First-principles data

## LiCoO2 (P4/mmm)
PBE+U results
density of states N(E) averaged over approximately E_F ± 0.2 eV: 0.242 states/eV per atom
average Fermi velocity: 3.457 10⁵ m/s
spin polarization near the Fermi level: -26.67 %
maximum site-projected spin moment: 2.937 Bohr magnetons

## hexagonal W₄MoN₅ (P6̄m2, No. 187), [0001] axis strained uniaxially by +2%
GGA-PBEsol results
density of states N(E) averaged over approximately E_F ± 0.2 eV: 0.568 states/eV per atom
elastic strain energy: 6.969 meV/atom
axial stress under uniaxial loading (tensile positive): 11.10 GPa

## hexagonal Rh (rhodium) (P6₃/mmc, No. 194)
r²SCAN results
density of states N(E) averaged over approximately E_F ± 0.2 eV: 1.435 states/eV per atom

## TaWS3Se (P3m1)
PBE+rVV10L results
density of states N(E) averaged over approximately E_F ± 0.2 eV: 0.407 states/eV per atom